{"compound": "strontium bismuth niobium oxide (SrBi₂Nb₂O₉)", "space_group": "Cmc2₁", "method": "DD-r²SCANH with spin-orbit coupling", "Eg^dir − Eg (DD-r2SCANH) [eV]": 0.01}
{"compound": "CuCoBr₄", "space_group": "I-4", "method": "HSE06 with independent particles", "HSE06 high-frequency dielectric constant in the independent-particle approximation": 3.86, "optical absorption coefficient at 193 nm (HSE06 bands) [per μm]": 20.529}